First-principles data

Task: estimate the r²SCANh result for SnBa<sub>24</sub>Ge<sub>7</sub>O<sub>40</sub> (I-4m2, No. 119).
Answer: energy of formation -2.71 eV/atom

Task: estimate the RPBE result for the (001) surface plane of palladium copper selenide PdCu<sub>2</sub>Se (Cmcm, No. 63) (remark: perhaps lowered by a distortion).
Answer: surface energy 0.19 J/m2

Task: estimate the the study of adsorption in BEEF-vdW (on RPBE's structures) result for the (103) surface of MoSi2-type Zr2Pd (I4/mmm) (slab: large).
Answer: spread of the adsorption energy of H over BEEF-vdW's ensemble 0.07 eV

Task: estimate the r²SCAN+rVV10, against HSE06's band edges result for a Fe substitutional on As in Ge<sub>2</sub>As<sub>2</sub>Se<sub>5</sub> (P-3m1, No. 164).
Answer: defect's acceptor level, above the valence-band top 0.06 eV and defect's deepest level, from the nearer band edge 0.29 eV

Q: What does HSEsol give for RuZn8Si7Sb16 (I-4)?
A: The density is 5.38 g/cm³ and the energy above competing phases is 149 meV/atom.

Q: What does r2SCAN give for the Ti-Re-In compound Ti<sub>2</sub>ReIn (P4/mmm, No. 123)?
A: The density is 9.77 g/cm³, the energy above competing phases is -17 meV/atom, the cohesive energy is 5.24 eV/atom and the states at Fermi level is 0.36 per eV per atom.

Task: estimate the r2SCAN result for interstitial Cl in BaGdO2 (R-3m) (remark: with one O atom pushed out of its site, with the framework broken).
Answer: binding energy of one added Cl atom 0.73 eV

Task: estimate the r2SCAN result for the strontium iron aluminum oxide Sr<sub>2</sub>FeAlO<sub>6</sub> (Fm-3m, No. 225).
Answer: net moment 0.00 μB/atom